OH-terminated α-cristobalite SiO2(101) with 4.9 single Si-OH groups per nm², band of the skeletal bend at CH bonded to two C and Ru (mixed with the antisymmetric Ru-C stretch of CH bonded to two C and Ru; the lower in wavenumber of 2 such; 2 modes per cell) at the reacting site before the step O-Ru(C5H5)* + HCOOH → O-Ru(O2CH)* + CpH (earlier: RuCp2 binds at O-H and loses Cp as CpH), A_cell = 1.6 nm² by PBEsol (remark: not checked against measurements; rough, from few k-points) -> per-cell infrared absorption intensity summed over x and y in the surface plane 0.9 km/mol
slab model of the orthorhombic Pca21 ZrO2 (010) surface (free-standing, 6 cation layers), c as the polar axis, 1 surface oxygen exchanged one-for-one for NH on each side per 27 Å² cell by HSE06 on r²SCAN+rVV10 geometries (remark: not checked against measurements; the bare film is only metastable; sensitive to the arrangement of H) -> IE shift vs. bare film (from bulk Ev, avg. of both faces) -0.85 eV
Ru2Al3 in I4/mmm, Co migration by the vacancy mechanism, on Al's site, paired with a vacancy of Al by PBEsol on r²SCAN geometries (remark: not checked against measurements) -> binding energy of the solute–vacancy pair (positive values mean binding) 0.19 eV
Mo(110)-(2×1) with 0.5 ML of O in threefold hollow sites, C atom (in C9H17N2Zr; bonded to 3 H and N; one of 4 alike) of reacted ZrCp(NMe2)3 (split into C9H17N2Zr (on Mo and O) and C2H6N (on Mo)), 0.89 nm⁻² coverage by r²SCAN ΔSCF on r²SCAN+rVV10 geometries (remark: not checked against measurements; other products may be lower) -> C 1s binding energy plus the adsorbate-free surface's work function, minus the 1s binding energy of C bonded to 3 H and N in gas-phase ZrCp(NMe2)3 -0.53 eV, initial-state part of the C 1s shift (relative to C bonded to 3 H and N in gaseous ZrCp(NMe2)3, after adding the adsorbate-free surface's work function) 1.42 eV
amorphous InGaO_x (In/Ga = 1/1), Ga atom (bonded to 4 O; 3.73 Å from the defect) at an O vacancy (charge +2; the missing O was bonded to 1 In and 2 Ga; nearest metals In at 2.4 Å, Ga at 2.9 Å, In at 3.3 Å, Ga at 3.4 Å and Ga at 3.5 Å) by LAK on r²SCAN geometries (remark: such values missed their lab check; a learned potential made the glass; includes a lasting rearrangement of the glass) -> ⁷¹Ga NMR quadrupolar coupling parameter C_Q 8.6 MHz
CaF2(111), reaction Ca* + 2 F* + HI(g) → Ca vacancy + CaFI(g) + HF(g) at a top Ca atom (originally bonded to 7 F), A = 1.52 nm² per surface cell by rev-vdW-DF2//r²SCAN+rVV10 (remark: r2SCAN+rVV10 missed its lab check on which materials etch) -> total reaction energy per atom removed 5.70 eV
amorphous InGaO_x (In/Ga = 1/5), O atom (bonded to 1 In and 2 Ga; 2.45 Å from the defect) at an O vacancy (charge +2; the missing O was bonded to 1 In and 2 Ga; nearest metals Ga at 2.1 Å, Ga at 2.3 Å, In at 2.4 Å, Ga at 3.1 Å and Ga at 3.2 Å) by HSE06 on r²SCAN geometries (remark: such values missed their lab check; a learned potential made the glass; includes a lasting rearrangement of the glass) -> ¹⁷O QCC (C_Q) 6.43 MHz
SiH3N(CH3)2/Si-terminated NiSi2(111) with an Cl precoverage of 8.7 nm⁻², lateral cell area: 1.15 nm² by optB88-vdW//rev-vdW-DF2 (remark: the same calculation in rev-vdW-DF2 missed its lab check on clean surfaces; the surface itself rearranges; it binds differently on the clean surface) -> shift in adsorption energy vs. the clean surface (positive if weaker) 0.42 eV
interface-adjacent O vacancy for o-HfO2(100) on a-SiO2, d = 0.3 Å from interface 1, in the o-HfO2 region by r2SCAN (remark: one site in one model; a metastable level in HSE06; includes a wider rearrangement of the stack; the same calculation in HSE06 missed its lab check) -> ε(+2/+1) − E_VBM (orthorhombic HfO2) 3.72 eV, ε(+1/0) − E_VBM (orthorhombic HfO2) 2.17 eV
hydroxylated monoclinic HfO2(-111), with 2.3 terminal OH and 2.3 bridging OH per nm², Br atom (bonded to Si, and to 2 Hf of the surface) of intact adsorbed SiBr4, coverage 0.76 per nm² by PBEsol ΔSCF on r²SCAN+rVV10 geometries (remark: its lab check passed, but had no case like this; partly dissociated, with a bond stretched by over 18%; at best metastable, as a reacted form is lower) -> Br 3d5/2 BE (vs. E_vac of the adsorbate-free surface, one-point calibration to experiment) 73.76 eV
gas-phase reaction Al(CH3)3 + B(OH)(OSiH3)2 → Al(OB(OSiH3)2)(CH3)2 + CH4, second reactant: a molecular model of boron's hydroxyl; surface modeled: silica by CCSD(T)//ωB97X-D3(BJ) (remark: not checked against measurements; the new group bends back onto the metal, which a surface may not allow) -> H(products) − H(reactants) at 298 K -179.2 kJ mol⁻¹
α-PbO2-type TiO2 with 1 In for Ti and 1 Ta for Ti in 16 formula units, lowest arrangement found, stress-free by LDA (remark: the same calculation in r2SCAN+rVV10 missed its lab check; the rutile cell can't hold a distortion that may lower it; these methods wrongly put other TiO2 phases below rutile; the α-PbO2-type cell's phonons weren't tested) -> relative energy (rutile = 0) -37.1 meV per formula unit
short-circuited RuO2(100)/Pca2_1-Hf0.5Zr0.5O2(001)/RuO2(100) heterostructure with each electrode terminated by its O plane, 8 cation planes thick, ordered alloy, rutile RuO2 strained to fit the film, abrupt single-domain model, polarization counted from cubic fluorite, with 1/2 O removed and 1/2 N added for each outermost cation at its top interface, at the top electrode by TASK on r²SCAN+rVV10 geometries (remark: the same calculation in r2SCAN+rVV10 missed its lab check; an electrode reconstructed; sensitive to spin; includes any change in the interface's bonding) -> n-type SBH difference between polarization states (away from minus toward the electrode) 1.10 eV
amorphous GaZnO_x (Ga/Zn = 2/1), Ga atom (with a share of the trapped electrons; neighbours O at 1.90, 1.98, 2.03 and 2.18 Å; nearest metal Ga at 2.53 Å; 1.55 Å from the defect) at an O vacancy with one H 2.6 Å away (charge -1; as H on metal; the missing O was bonded to 3 Ga; the metals nearest to the vacant site are Ga at 1.4 Å, Ga at 1.6 Å, Ga at 2.2 Å, Ga at 3.4 Å and Zn at 3.4 Å) by LAK ΔSCF on r²SCAN geometries (remark: not checked against measurements; a learned potential made the glass; metals trap two of the electrons; without the cell's charged background, about 0.2 eV higher per unit of positive charge) -> Ga 2p core-level shift (CLS) from the mean Ga binding energy in the pristine film -0.41 eV
breaking of the Zr-O bond in a cluster model of ZrO2, ZrF3-OZr(OH)3, by HF with H3O⁺ participation in the aqueous phase, via initial addition of the incoming ligand to the metal, 1 M etchant as a preformed complex, 3 added explicit waters by ωB97M-V/C-PCM//B3LYP-D4 (remark: this method missed its lab check; includes the metal's uptake of water; the metal may hold too few waters; forms with a further bridge, which can be much lower, were left out) -> Gibbs free energy of the first transition state (Zr-F bond formation and H transfer) relative to the separated reactants at 25 °C -147.0 kJ mol⁻¹, relative Gibbs energy ΔG of the intermediate (bond uncleaved, incoming non-water group bound to the metal, 25 °C, separated reactants as zero) -212.2 kJ mol⁻¹, ΔG of TS2 vs. separated reactants (Zr–O cleavage, 25 °C) -179.2 kJ mol⁻¹
ordered Ga0.25Al0.75P in P-43m, tungsten interstitial, ordered alloy by HSE06 (remark: a lower state may be missing; this method missed its lab check on levels) -> photoluminescence linewidth at 300 K for recombination of a valence-band hole with the defect in charge state 0 0.23 eV
B diffusion along the (11-22)[1-100] symmetric tilt grain boundary in hcp Ru by RPBE (remark: the same calculation in r2SCAN missed its lab check) -> energy change on segregation from the lowest-energy site in bulk Ru (negative if energetically favourable) -1.41 eV
AlClF2* → AlClF* + F* on D0₂₃-ZrAl3(110), Al-terminated by harmonic transition-state theory on RPBE//rev-vdW-DF2 -> log₁₀ of the forward rate constant kf (s⁻¹) at 200 °C 8.5, log₁₀ of the forward rate constant kf (s⁻¹) at 300 °C 9.3, log₁₀ of the forward rate constant kf (s⁻¹) at 400 °C 9.9, log₁₀(k_−1/s⁻¹), reverse step, per site with θ = 1 for each reacting adsorbate, T = 300 °C 10.9, log10 of the reactive sticking coefficient at 300 °C 0.0
interstitial H atom in the subsurface layers of the Al/Ru-terminated RuAl(110) slab, H areal density 1.3 nm⁻², energetically preferred site in the top 2.15 Å of the solid by rev-vdW-DF2 -> maximum host-atom displacement 0.26 angstrom, E_strain(host) 0.27 eV
NbAl3 in I4/mmm, nitrogen trapped by the niobium vacancy, vacancy creation plus N insertion beside 5 Al, NH3 dissociating to supply N and give off H2, removed Nb at the pure element's chemical potential by r²SCAN+rVV10 on rescaled r²SCAN geometries (remark: not checked against measurements) -> solution energy E_sol excluding zero-point energy 3.07 eV, solution energy including r2SCAN zero-point energy 2.64 eV
V_O defect in the interface region of a-La2O3 on a-HfO2, interface 2, depth 4.1 Å into a-HfO2, 3 hafnium neighbors by HSE06 (remark: one site in one model; a nearby site is lower; a lower state of another sort isn't counted; a lower structure may be missing; this method missed its lab check) -> effective correlation energy U (negative for negative-U behavior), charge state +1 0.29 eV
MgCp2 adsorbed on bare wurtzite ZnO(10-10), coverage 0.75 per nm², intact by r²SCAN+rVV10 (remark: partly dissociated, with a bond stretched by over 18%) -> substrate deformation energy E_def,sub 1.45 eV, molecular deformation energy on adsorption 2.82 eV, interaction energy of the deformed adsorbate and surface -7.49 eV, dispersion component of the adsorption energy from the nonlocal correlation functional -0.74 eV
rutile TiO2, palladium substituting for titanium, total magnetic moment 1 μB for q = -1 and 2 μB for q = -2 by HISS (remark: depends on the cell's size; such barriers missed their lab check, and real ones can be far lower) -> Marcus barrier for electron capture in charge state -1 0.03 eV
Ta5N6 in P63/mcm, interstitial zirconium (Zr(i)) diffusion by PBEsol on r²SCAN geometries (remark: not checked against measurements; a lower path may be missing; may be a little too low, as the path may rely on the cell's periodic images) -> Em along [001] 6.76 eV, Em (3D), upper bound 7.30 eV, dissolution energy of Zr at the rate-limiting saddle point (reference: bulk zirconium) 6.46 eV, migration barrier for purely interstitial diffusion, without occupying a host lattice site 15.72 eV
a-InGaZnO4 terminated by OH at an areal density of 6.9 nm⁻², band of the bend of OH bonded to Ga (one mode per cell) at the reacting site before the step O-H* + SiH3(NiPr2) → O-SiH3* + HNiPr2, A_cell = 1.2 nm² by r²SCAN+rVV10 (remark: not checked against measurements; one small patch, and a learned potential made the glass) -> IR intensity per cell from the dynamic dipole normal to the surface 15 km/mol
Si vacancy with added 3 H near the interface of SiO2 on Si0.75Ge0.25(001) strained to Si, 3.5 Å deep in Si0.75Ge0.25, measured from interface 1 by HSE06 (remark: one site in one model; one charge is only metastable; this method missed its lab check) -> thermodynamic charge-state transition energy (+1/0) from the valence band top of Si0.75Ge0.25 -0.20 eV
Mo2C in Pbcn, In migration by the vacancy mechanism, on Mo's site, paired with a vacancy of Mo, axes a < c < b, rich limits set by the pure elements or spontaneous vacancies, ignoring other compounds by PBEsol on r²SCAN geometries (remark: the same calculation in r2SCAN missed its lab check; diffusion in real samples may be far faster) -> diffusion activation energy at the equilibrium vacancy concentration under Mo-rich conditions 5.50 eV, diffusion activation energy at the equilibrium vacancy concentration under C-rich conditions 5.20 eV
Nb2N in P-31m, lanthanum diffusing by the vacancy mechanism, substitutional on the Nb site, paired with V_Nb by r2SCAN -> QTAIM (Bader) net atomic charge of La at the saddle point 1.14 e, m_La at the TS 0 μB, transition-state relaxation volume 9.2 Å3, shortest La-N interatomic distance at the saddle point 2.39 angstrom, shortest La-Nb interatomic distance at the saddle point 2.98 angstrom
β-Ga2O3 in C2/m, zirconium-vacancy pair (Zr(Ga)–V(O)), Ga site with 6 O neighbours at a mean 2.00 Å and O site with 3 Ga neighbours at a mean 1.87 Å, magnetic moment 0 μ_B at q = +1 and 1 μ_B at q = 0 by HSE06 (remark: the pair isn't bound at some charges; from an extrapolated curve; such barriers missed their lab check, and real ones can be far lower) -> Marcus barrier for electron capture in charge state +1 0.27 eV
Al0.25Ga0.75N/Si3N4 heterostructure formed on the polar surfaces of Al0.25Ga0.75N, N vacancy (charge 0; spin moment 1 μB; 3.7 Å into the amorphous Si3N4 from the interface at the N face (000-1) of Al0.25Ga0.75N; nearest its centre are Si at 1.1 Å, Si at 2.2 Å and Si at 2.3 Å) in a stack by PBEsol on HSE06 geometries (remark: atoms' shifts narrowly missed their lab check; one small model of the interface; the carrier is trapped on other atoms nearby) -> defect-induced Si 2p core-level binding-energy shift without final-state effects, for an individual atom 1.1 Å from the defect centre -1.01 eV, defect-induced Si 2p core-level binding-energy shift without final-state effects, for an individual atom 2.2 Å from the defect centre -1.18 eV, defect-induced Si 2p core-level binding-energy shift without final-state effects, for an individual atom 2.3 Å from the defect centre -1.29 eV, defect-induced N 1s core-level binding-energy shift without final-state effects, for an individual atom 2.6 Å from the defect centre 0.18 eV, defect-induced N 1s core-level binding-energy shift without final-state effects, for an individual atom 2.7 Å from the defect centre -0.05 eV, defect-induced N 1s core-level binding-energy shift without final-state effects, for an individual atom 2.8 Å from the defect centre 0.28 eV
H-terminated Si(111) (one H per surface Si atom), etch step (*Si)GeBr3 + Br2(g) → *SiBr + GeBr4(g) (Br2 breaking the last Ge-Si back bond), 1.15 nm² slab model by HSE06-D3(BJ)//r²SCAN+rVV10 (remark: not checked against measurements) -> energy of adsorption before reaction (negative = favourable) -0.46 eV, overall reaction energy (isolated reactants to isolated products) -1.67 eV
dissociation of adsorbed TaCl into adsorbed Ta and Cl on Al-terminated Al3Ta(110) precovered with 17.2 Al per nm², lateral cell area: 1.4 nm² by r²SCAN+rVV10//rev-vdW-DF2 (remark: the same calculation in rev-vdW-DF2 missed its lab check on clean surfaces' barriers; a lower path, on which other bonds change too, may exist; the top lies below the separated reactants or products) -> ΔEa,app (covered − clean), with gas-phase reference states 0.02 eV